* Laves phase Bi₂Cs: MACE-MPA-0 (machine-learned potential) V/N 39.2 Å3/atom
* RuW (R3): HSE DOS within ~0.2 eV of E_F 0.616 states/eV per atom
* ordered Sn₀.₅Ge₀.₅ (Pmma): r²SCAN unit-cell parameter a 4.313 Å, b-axis length 4.336 Å, lattice constant c 6.171 Å, density ρ 5.506 g cm⁻³, mean NN distance 2.599 Å, shortest bond length from Sn to its first coordination sphere 2.654 Å
* TaZn6Al (P4/mmm): GGA-PBEsol V/N 14.5 Å3/atom
* CsK2InCl4 (P2/m): PET-OMAD-S (machine-learned potential) Voigt–Reuss–Hill shear modulus 7.93 GPa, Hill-averaged Young's modulus 20.60 GPa, ν (Hill average) 0.298, longitudinal sound velocity v_l (polycrystalline) 3.064 km/s, transverse acoustic velocity v_T in polycrystalline form 1.644 km/s, Debye temperature from elastic constants 170.3 K
* RuTiV₂ (F4̄3m): HSE (remark: without LO-TO splitting) top zone-centre optical mode 291 1/cm
* AgAl4 (R-3m), +1% uniaxial strain along [11-20]: HSE minimum optical phonon frequency ω_min at the Γ point (imaginary modes negative) 72.76 1/cm
* Al₃Pt₂Y (P6/mmm): r2SCAN+SOC enthalpy of formation -1.08 eV atom⁻¹